r2SCAN+U run on orthorhombic Cu1 O2 Pt1 [Pmmm, no. 47] finished: energy of formation = -0.66 eV per atom
time-dependent r2SCAN run on monoclinic Al1 Li1 S4 Si1 [Pc, no. 7] finished: main peak of electron energy loss by TDDFT = 19.2 eV
r2SCAN run on orthorhombic Mo1 Si2(311) surface [Fddd, no. 70] finished: surface energy = 1.81 J/m²
r2SCAN+rVV10 run on (C2H6)(CH4)(HCl)2(PCl2F) [P1], (100) surface finished: surface energy = 0.08 J/m²
r2SCAN run on Sr2TaO4 [I4/mmm] finished: largest atomic moment = 0.22 μB, magnetisation = 0.00 T, size of the spin polarisation at Fermi level = 0.00 %, lead of parallel spins over the best other order = -15 meV per magnetic atom
rev-vdW-DF2 run on rhombohedral Bi2Te3 [R-3m, no. 166] finished: density = 7.62 g/cm³, energy above competing phases = -55 meV/atom [measured: density 7.74 g/cm³ (tellurobismuthite)]
r2SCAN+rVV10, from the optical spectrum run on rhombohedral Ca1 I2 Te3 Y3 [R3m, no. 160] finished: plasma energy of the free electrons = 2.35 eV
r2SCAN+rVV10 run on monoclinic O6 P4 Se1 [P21/c, no. 14] finished: volume = 16.0 Å³ per atom
HSE06 run on orthorhombic B1 La1 O3 [Pnma, no. 62] finished: calculated least direct gap = 6.72 eV
r2SCAN run on VRuRh5Ir [Immm] finished: net moment = 0.10 μB per atom
HSEsol, of the electrons alone, at long wavelengths run on Mg3Te2Se [Cc] finished: birefringence = 0.004, refractive index = 2.200
r2SCAN+rVV10 run on PbBi2Se4 [R-3m] finished: bulk modulus = 37 GPa
r2SCAN run on Re3CoOs [Cmcm] finished: density = 19.49 g/cm³, cohesive energy = 7.10 eV/atom, states at Fermi level = 0.52 per eV per atom
r2SCAN run on hexagonal B1 Be1 Ta1 [P-6m2, no. 187] finished: bulk modulus = 255 GPa
r2SCAN run on hexagonal O6 Sc1 Ta3 [P6322, no. 182] finished: density = 9.61 g/cm³, energy above competing phases = 41 meV/atom, cohesive energy = 7.42 eV/atom
r2SCAN+rVV10 run on tetragonal Ba2 O6 Sb1 Sn1(101) surface [P4/mmm, no. 123] finished: work function = 2.79 eV
r2SCAN run on orthorhombic Hg1 Mg2 Te3 [Fdd2, no. 43], temperature: 300 finished: lattice thermal conductivity along c at 300 K by the Boltzmann equation in r2SCAN = 1.18 W/(m K)
r2SCAN run on monoclinic Al1 N5 P2 Zn1(110) surface [Cm, no. 8] (remark: may be polar) finished: surface energy = 1.69 J/m²
HSE06 run on trigonal Hf2 N2 Te1 [P-3m1, no. 164] finished: calculated band gap = 0.00 eV
r2SCAN+rVV10 run on tetragonal Hg1 O2 Zn1 [I-42d, no. 122] finished: volume = 14.2 Å³ per atom
r2SCAN's bands fitted to HSE06's (with spin-orbit coupling) run on Bi2GaAsTe6 [R-3] finished: band gap of the bands used, in HSE06 with spin-orbit coupling = 0.17 eV
Meep, on r2SCAN with the gap of HSE06 run on beta-MnO2 finished: wire-grid extinction ratio at 365 nm = 15.7 dB, wire-grid transmittance at 365 nm = 74 %
r2SCAN run on triclinic Al6 Fe8 Os1 Si9 [P-1, no. 2], temperature: 300, grain: 50 finished: share of the heat-carrying phonons' scattering that is by four-phonon collisions at 300 K by the Boltzmann equation in r2SCAN = 2.3 %, free path beyond which half of the heat is carried at 300 K by the Boltzmann equation in r2SCAN = 74.5 nm
r2SCAN+U run on orthorhombic Bi2 Co4 O9 [Pbam, no. 55] finished: energy of formation = -1.23 eV per atom